First-principles data

- CoPt7 (space group Fm-3m, #225): PET-OMat-S (machine-learned potential) bulk modulus 222 GPa
- Ni4S4Ti (space group I-42m, #121): SevenNet-l3i5 (machine-learned potential) bulk modulus 88 GPa
- Bi5InSr2 (space group I4/mmm, #139), keeping the Ca2InBi5 lattice: PBEsol bulk modulus 55 GPa
- kesterite Cu2MgSe4Sn: PET-OMAD-S (machine-learned potential) bulk modulus 58 GPa